PBEsol gives BaCoO8Se2 (C2/m) (remark: doubtful: the cell isn't fully relaxed) a volume of 14.9 Å³ per atom. PET-OMAD-S (machine-learned potential) predicts that the AlN5Sc2Y2 (1 0 0) surface (C2/m) (14.1 Å thick) has a surface energy of 2.72 J/m².